Task: estimate the HSE06 result for Ga on the Zn site (site 1 of 3) in Cd1 Hg2 S6 Zn3 in P3m1 (1 out of 12).
Answer: calculated maximum bandgap in the neighbourhood of the Fermi energy 1.158 eV and calculated HOMO-LUMO gap 0.000 eV

Task: estimate the HSE06 result for Br substituting for Se (4-fold site) in W4AlSe8 in F-43m (1 in 16).
Answer: average DOS within approximately ±0.4 eV of the Fermi level 0.242 states/eV per atom

Task: estimate the PET-OMAD-S (machine-learned potential) result for Ba4 In2 Se3 Te5 in P1.
Answer: enthalpy of formation -1.18 eV atom⁻¹

Task: estimate the r2SCAN+SOC result for Pb on the Ag site in Ag1 Ba4 In1 in P4/mmm (1 out of 4) (remark: doubtful: it includes the strain energy of another functional's geometry).
Answer: substitution energy -1.64 eV

Q: What does PBEsol give for a neutral Pt-on-Ni antisite (site 5 of 5) in Fe3 Ni8 Pt1 in P2/m (24-atom supercell)?
A: The mean outward displacement of first-shell atoms from the defect site is 0.044 angstrom and the maximum host-atom displacement is 0.059 angstrom.

Q: What does r2SCAN give for a (100) slab of Ge2 Ni1 Pd2 V1 in P21/m (6.2 Å thick layer)?
A: The surface energy γ is 0.99 J m⁻².

Q: What does r2SCAN give for Zr on the Ca site in calcium wolframate in C2/c (1 out of 4) (remark: doubtful: the moment doesn't fit the electron count, so bands are partly filled on this k-mesh)?
A: The total spin magnetic moment of the cell is 1.259 Bohr magnetons and the maximum local spin moment is 0.469 Bohr magnetons.

Task: estimate the HSE06 result for a neutral Ta vacancy (6-fold site) in B2 In1 Ta3 in P63/mmc (relative to the pure elements, supercell of 36 atoms) (remark: doubtful: it includes the strain energy of another functional's geometry).
Answer: energy of formation 8.47 eV